DFT results

## Li3In3SiTe4Se4 (space group P2)
r²SCAN+rVV10 results
magnetic moment: 0.00 μ_B/atom

## Ag31CuS16 (space group Amm2)
HSEsol results
magnetic moment: 0.00 μ_B/atom

## Ca2Sr3Ba3Na2B6N12 (space group P-1)
hybrid DFT (HSE06) results
magnetic moment: 0.00 μ_B/atom

## Ni2HfSi2 (space group I4/mmm)
DFT (r2SCAN) results
magnetic moment: 0.00 μ_B/atom

## MoCu3AsSe3 (space group Cmc2_1)
DFT (r2SCAN) results
magnetic moment: 0.00 μ_B/atom

## Li3VO4 (space group Pmn21)
r²SCAN+U results
magnetic moment: 0.00 μ_B/atom

## Zr5Sr2N8 (space group C2/m)
DFT (r2SCAN) results
magnetic moment: 0.00 μ_B/atom

## Ti6CaC3O6 (space group P-31m)
DFT (r2SCAN) results
magnetic moment: 0.00 μ_B/atom

## Gd3InS6 (space group Pnnm)
DFT (r2SCAN) results
magnetic moment: 0.00 μ_B/atom

## D022 vanadium trialuminide
r²SCAN+rVV10 results
magnetic moment: 0.00 μ_B/atom

## Gd16Cu15BO48 (space group C2/m)
DFT (r2SCAN) results
remark: the magnetic order is undecided
magnetic moment: 0.68 μ_B/atom

## La14Na2Ge7Te8 (space group R-3m)
DFT (r2SCAN) results
magnetic moment: 0.00 μ_B/atom

## WCu2Te4 (space group P-42_1c)
rev-vdW-DF2 results
magnetic moment: 0.00 μ_B/atom

## NbV2Si (space group P42/mmc)
DFT (r2SCAN) results
remark: the magnetic order is undecided
magnetic moment: 0.00 μ_B/atom

## Na2ThMoO6 (space group Cmc21)
DFT (r2SCAN) results
magnetic moment: 0.00 μ_B/atom

## Zn2K2O3 (space group P2_1/c)
DFT (r2SCAN) results
magnetic moment: 0.00 μ_B/atom

## SrIn2Ta2O7 (space group I4/mmm)
r²SCAN+rVV10 results
magnetic moment: 0.00 μ_B/atom

## Tc3Ti2Ba (space group P4/nmm)
DFT (r2SCAN) results
magnetic moment: 0.00 μ_B/atom

## Bi2Sr2O2S3 (space group C2/m)
DFT (r2SCAN) results
magnetic moment: 0.00 μ_B/atom

## Ga2La6Ge (space group P-62m)
DFT (r2SCAN) results
magnetic moment: 0.43 μ_B/atom

## Ra4Bi3 (space group I-43d)
r²SCAN+rVV10 results
magnetic moment: 0.00 μ_B/atom

## CdSiN2 (space group Pna21)
r²SCAN+rVV10 results
magnetic moment: 0.00 μ_B/atom

## Tl3Pd5 (space group P-3m1)
DFT (r2SCAN) results
magnetic moment: 0.00 μ_B/atom

## Ru3GdKSi2As (space group P4/nmm)
DFT (r2SCAN) results
remark: the magnetic order is undecided
magnetic moment: 0.90 μ_B/atom